Calculated properties

rev-vdW-DF2 run on decomposition of surface-bound SiFCH3 to surface-bound CH3 and SiF on silicon-terminated tetragonal MoSi2(112) (remark: this method missed its lab check) finished: transition-state energy relative to the adsorbed reactant = 1.15 eV
r2SCAN run on amorphous indium gallium oxide with an atomic In:Ga ratio of 3:1, O atom (bonded to 2 In and 1 Ga; 3.94 Å from the defect) at an O vacancy (charge 0; the missing O was bonded to 1 In and 2 Ga; nearest metals Ga at 2.0 Å, In at 2.0 Å, Ga at 2.7 Å, Ga at 3.2 Å and In at 3.5 Å) (remark: not checked against measurements; a learned potential made the glass; with the core hole its sign may differ) finished: initial-state chemical shift of the O 1s binding energy from its mean in the defect-free film = -0.81 eV, defect-induced initial-state shift in the O 1s binding energy of the same atom = 0.08 eV
HSE06 run on zincblende Ge0.5Si0.5, F interstitial (F_i), ordered model, charge -1 finished: d_NN(F–Si) = 1.87 Å, F–Si stretching force constant for the nearest Si atom = 1.6 eV/Å², d(F–Si) for the 2nd–4th nearest Si atoms = 2.51 Å, F–Si stretching force constant for the 2nd to 4th nearest Si atoms = -0.3 eV/Å², d(F–Ge) for the 3 closest Ge atoms = 2.73 Å, spring constant along the F–Ge axis for each of the 3 nearest Ge atoms = 2.0 eV/Å²
PBEsol ΔSCF on r2SCAN+rVV10 geometries run on bare Cu(111), Cl atom (in Cl3Si; bonded to Si, and to Cu of the surface) of reacted SiCl4 (split into Cl3Si (on Cu) and Cl (on Cu)), coverage 1.14 per nm² (remark: its lab check passed, but had no case like this; other products may be lower) finished: chlorine 2p3/2 electron binding energy below the Fermi level after calibration against a single experimental peak = 198.93 eV
r2SCAN+rVV10 run on bis(N,N'-diisopropylacetamidinato)nickel adsorbed on α-cristobalite SiO2(101) with 4.9 single silanols per nm², coverage 0.61 per nm², intact finished: surface deformation energy = 0.37 eV, deformation energy of the adsorbate = 0.36 eV, interaction energy of the deformed adsorbate and surface = -2.14 eV, non-local van der Waals contribution to the adsorption energy = -0.86 eV
ωB97M-V/SMD//B3LYP-D4 run on first intermediate in the aqueous cleavage of the Si-Si bond of SiH2(OH)-SiH2SiH3 (a cluster model of silicon) by HF2⁻, 3 further explicit waters, etchant at 1 mol/L, associative path; at this point: adduct finished: Si–Si(leaving group) Wiberg bond index = 0.94, net atomic charge of the silicon centre from intrinsic atomic orbitals = 0.93 e, intrinsic atomic orbital (IAO) charge of the departing silicon = 0.13 e, Wiberg bond order of the new Si–F bond = 0.41
PBEsol run on lone Cu adatom on the Ni-alloyed Ru(0001) surface, with Ni in 25% of top-layer sites (remark: not checked against measurements; the added element's arrangement is assumed) finished: E_a for hopping along the fast-diffusion direction = 0.149 eV
r2SCAN+rVV10 run on wurtzite GaN co-doped with Zn (8.33% of cation sites) and Si (8.33% of cation sites), (0001) film at +2% biaxial strain, one quasi-random Ga40Zn4Si4N48 cell, single domain (remark: not checked against measurements) finished: C11 = 323 GPa, C12 = 105 GPa, C13 = 92 GPa, C33 = 354 GPa, C44 = 98 GPa